Computed values

compound; symmetry; system; method; remark; result
amorphous SiO2 after drying, with exposed, strained Si and a free OH coverage of 1.4 per nm²; -; reaction O-H* + GeCl4 → O-GeCl3* + HCl, supercell area 1.45 nm², p_gas = 10 Pa; transition-state theory on rev-vdW-DF2//r²SCAN+rVV10; "this method missed its lab check on sticking probabilities; one patch of a glass that a learned potential made; the slab has a lower form"; "common logarithm of the net per-site reaction rate in s⁻¹ at 150 °C, competition from other reactions ignored -7.2; common logarithm of the net per-site reaction rate in s⁻¹ at 250 °C, competition from other reactions ignored -5.9; common logarithm of the net per-site reaction rate in s⁻¹ at 350 °C, competition from other reactions ignored -5.0; common logarithm of the net per-site reaction rate in s⁻¹ at 450 °C, competition from other reactions ignored -4.4"
GaEt3 adsorbed on Ir(111), with a quarter layer of O in fcc hollows (2×2); -; coverage 0.98 × 10¹⁴ cm⁻², molecular state; rev-vdW-DF2; "not checked against measurements; at best metastable, as a reacted form is lower in r2SCAN+rVV10"; adsorption energy (negative if bound) -1.50 eV
2H-aluminum nitride; -; aluminum-site phosphorus (P_Al), charge +1, spin 1/2, about Cs symmetry, nucleus: N with 1 P at 1.75 Å and 3 Al at 1.93 to 1.96 Å, 1.75 Å from the atom with the most spin; DD-PBE0 on HSE06 geometries; this charge is never the stable one; "¹⁴N Fermi contact hyperfine constant 49.5 MHz; nitrogen-14 anisotropic hyperfine parameter (A∥ − a)/2 3.20 MHz; ¹⁴N quadrupole coupling constant e²qQ/h 2.33 MHz; atomic spin population (Voronoi partitioning) 0.088 electrons"
Co native oxide surface model: wurtzite CoO(0001), 5.7 OH/nm², all bridging; -; "reaction RuCp2 → C10H9Ru* + H* (by C-H scission, and then H2O leaves to the gas, taking the surface's OH with it; RuCp2 = bis(cyclopentadienyl)ruthenium), supercell area 1.40 nm², p_gas = 10 Pa"; transition-state theory on rev-vdW-DF2//r²SCAN+rVV10; "this method missed its lab check on sticking probabilities; a higher saddle may lie on the way; an unconfirmed saddle; from a constrained structure, not a true saddle; this method nearly closes the oxide's gap"; "E_a(from adsorbed state, 250 °C) in the Arrhenius rate law 0.55 eV; log k (base 10, k in s⁻¹) for the surface reaction from the adsorbed state at 250 °C 7.4; log10 of the reverse rate constant in s⁻¹ at 250 °C 8.9; log10 of the reactive uptake coefficient at 250 °C -4.6"
the reaction Zn(acac)* → Zn* + acac* on Ni(111); -; acac: acetylacetonate; r²SCAN+rVV10//rev-vdW-DF2; the same calculation in rev-vdW-DF2 missed its lab check; E_TS − E_IS, with the adsorbed reactant as initial state 0.36 eV
the gas-phase reaction HCl + SiH(NH2)3 → H2 + SiCl(NH2)3; -; "second reactant: a molecular model of a hydride on nitride; surface modeled: silicon nitride"; CCSD(T)//ωB97X-D3(BJ); not checked against measurements; enthalpy of reaction at 298 K -101.8 kJ/mol
InGaZnO4 in a low-density amorphous state at 5.24 g/cm³; -; O atom (neighbours Zn at 1.92 Å (which has 4 O), Zn at 2.01 Å (3 O), In at 2.07 Å (5 O), In at 2.42 Å (5 O)), no defects, quench #1; r²SCAN ΔSCF; "not checked against measurements; a learned potential made the glass"; O 1s chemical shift in binding energy, referenced to the average of all O sites in the defect-free film -0.40 eV
reaction AlCpCl* → Al(Cp)* + Cl* on Al/Rh-terminated RhAl(110); -; -; harmonic transition-state theory on rev-vdW-DF2; this method missed its lab check on barriers; "log10 of the rate constant of the forward reaction in s⁻¹ at 200 °C 6.8; log10 of the rate constant of the forward reaction in s⁻¹ at 300 °C 8.1; log10 of the rate constant of the forward reaction in s⁻¹ at 400 °C 9.0; log10(k_rev/s⁻¹) at 300 °C, per site at unit coverages 8.7"
gas-phase dissociative ionization e⁻ + TeH(OSiMe3) → TeH⁺ + OSiMe3 + 2 e⁻; -; -; B2GP-PLYP-D3(BJ)//ωB97X-D3(BJ); not checked against measurements; thermodynamic threshold energy at 0 K 11.69 eV
Si2N2O (disilicon dinitride oxide); Cmc21; silicon-site zinc (Zn_Si), energetically preferred configuration in each charge state; HSE06; not checked against measurements; "relaxation volume in charge state -1 with the Fermi level at the valence band maximum 11.5 Å3; ΔV_rel (q = -1, E_F = E_C) 2.2 Å3"
one K atom on free-standing monolayer 1H-NbS2 with two S vacancies, one in each face and as close as they can be; -; -; rev-vdW-DF2; the same calculation in r2SCAN+rVV10 missed its lab check; "E_TS (through-sheet penetration, free atom = 0) 0.77 eV; E_f of the penetration transition state (μ_K = bulk K) 1.60 eV; energy change from an adatom on the pristine sheet to the transition state for crossing the sheet 4.34 eV"
TaN (tantalum nitride); P-6m2; silver diffusing by the vacancy mechanism, occupying the N lattice site, associated with a missing N atom; RPBE on r²SCAN geometries; "not checked against measurements; an upper bound; activation energies built on it missed their lab check"; "migration barrier within the (001) plane 3.52 eV; upper limit on the migration energy for diffusion in all three dimensions 4.21 eV; highest saddle-point energy for solute jumps, relative to the most stable solute–vacancy pair 1.23 eV"
β-Si3N4(0001) with 6.0 × 10¹⁴ cm⁻² OH and 6.0 × 10¹⁴ cm⁻² NH; -; "reaction O-H* + Ru(tmm)(CO)3 → O-Ru(CO)3(tmm·H)* (Ru(tmm)(CO)3 = tricarbonyl(trimethylenemethane)ruthenium) at a full inhibitor layer of bis(dimethylamino)dimethylsilane (bound by SiMe2(NMe2)2 + H* → SiC4H12N* + C2H7N; 2.0 per nm²), 1.50 nm² periodic slab model"; rev-vdW-DF2//r²SCAN+rVV10; "not checked against measurements; a structure isn't fully relaxed; from a constrained structure, not a true saddle; the slab has a lower form"; "transition-state level, with the zero of energy at the separated reactants 3.89 eV; activation energy from the adsorbed state 4.24 eV; ΔE_TS, inhibited minus uninhibited surface, each at its best site 3.03 eV"
SiOCN glass (H atomic fraction 11%, model stoichiometry Si40O40N18C10H14); -; one CO molecule, at one cell's bottleneck, in a ring of 9 Si, 3 C, 3 N and 3 O atoms, centred 2.23 Å from the nearest atom of the undisturbed glass, closest contact O to H 2.38 Å; r²SCAN on r²SCAN+rVV10 geometries; "not checked against measurements; the glass is a bond-switching model; for the intact gas, which may also react with the glass; the barrier is only a lower bound for its path"; "permeation barrier (highest point on the lowest-barrier path through the glass, relative to the free gas) 0.95 eV; overall diffusion barrier along the optimal minimum-energy path (MEP) through the glass, referenced to the lowest-energy site 1.07 eV"
Pt in place of one Al atom in the top plane of the Al-terminated Al3Ta(110) surface; -; -; rev-vdW-DF2; this method missed its lab check on pure metals; "substitution energy of Pt for Al relative to bulk Pt and bulk Al -0.66 eV; solute segregation energy (zero at the corresponding site 5.3 Å deep, negative where this site is more stable) 0.11 eV"
adsorbed Co monomer on Cu(100) stretched biaxially by 1.5%; -; -; RPBE; the same calculation in r2SCAN+rVV10 missed its lab check on metal adatoms; E_ads (vs. isolated atom, negative = bound) -2.658 eV
the reaction NbBr5(g) + 13/2 SiH3Cl(g) → NbSi2(s) + 5/4 SiBr4(g) + 13/4 SiH2Cl2(g) + 13/2 H2(g); -; -; ωB97M(2) with measured sublimation enthalpies and rev-vdW-DF2's formation energy of the solid; the same calculation in ωB97M-V missed its lab check; enthalpy change of the reaction at 298 K -3.17 eV
alpha-tin monoxide; P4/nmm; tin-site bismuth (Bi_Sn), Δμ_i = 0 for all elements, relative to the elemental phases; HSE06; "an unsure finite-size correction; not checked against measurements"; "formation energy with the Fermi level at midgap 1.24 eV; lowest-formation-energy charge state at midgap 1 e; defect formation energy ΔH_D,q (q = +1, E_F = E_V) 1.07 eV"
polar o-ZrO2 with 6.25% of the cations replaced by Gd and 1.56% of the O sites left vacant as compensation; -; (001) layer under equibiaxial strain of +1%, one Zr30Gd2O63 special quasi-random cell, domain-wall-free switching through Pbcm with oxygen displaced across the cation layers; r²SCAN+rVV10; not checked against measurements; "barrier height for polarization switching 149.1 meV per formula unit; energy difference between the reversed and initial states at fixed dopant positions 15.1 meV per formula unit; switched charge density along c divided by two (P_s) 68.4 μC/cm²"
hydroxylated monoclinic HfO2(-111), with 2.3 terminal OH, 2.3 bridging OH and 2.3 H2O per nm²; -; etch step *Hf + *OH + HF(g) → *Hf-F + H2O(g) (HF turning OH into H2O), 1.31 nm² cell; rev-vdW-DF2//r²SCAN+rVV10; not checked against measurements; "activation barrier relative to the adsorbed state 0.17 eV; relative energy of the transition state, with the separated reactants as zero -0.59 eV; barrier for the reverse step, starting from the adsorbed products 0.71 eV"
the gas-phase reaction ZrI4 + HF → ZrFI3 + HI; -; -; transition-state theory on r²SCAN-D4//PBE0-D3(BJ); "not checked against measurements; the barrier from the reactants' complex may be much higher"; "log10(k′/s⁻¹), with k′ the pseudo-first-order rate constant at 100 Pa co-reactant and 200 °C 4.0; log10(k′/s⁻¹), with k′ the pseudo-first-order rate constant at 100 Pa co-reactant and 300 °C 3.9; log10(k′/s⁻¹), with k′ the pseudo-first-order rate constant at 100 Pa co-reactant and 400 °C 3.9"
gas-phase reaction [NbEt5]2 → 2 NbEt5; -; -; ωB97M(2)//PBE0-D3(BJ); "not checked against measurements; the dimer is a loose pair"; ΔH_diss(298 K) 22.8 kJ/mol
α-alumina; -; aluminum-site zirconium (Zr_Al), charge -1, spin 1, about C3 symmetry, nucleus: Zr with 6 O at 2.12 to 2.23 Å, part of the defect and with the most spin; HSE06; -; "atomic spin population (Voronoi partitioning) 1.324 electrons; N_s↑ − N_s↓ in the atom's PAW sphere 0.096 electrons; N_p↑ − N_p↓ in the atom's PAW sphere -0.003 electrons; d-projected spin magnetization within the atom's PAW sphere 1.006 electrons; f-orbital spin population in the atom's PAW sphere 0.001 electrons"
YAl3N4; Cm; W on Y's site, an ordered alloy; G₀W₀@r²SCAN + r²SCAN relaxation energies; "spin-orbit coupling matters here, and is left out; less sure for a partly filled d or f shell; an unsure finite-size correction; the host's gap may be too narrow; not converged with the cell's size; not checked against measurements"; (2+/3+) triple donor level above the valence band 1.64 eV